Computed values

Calculations on amorphous Ge₁₈Se₄₅.₉Te₃₆.₁ with HSE06 (remark: a learned potential made the glass) yield a calculated band gap excluding tail states of 1.749 eV.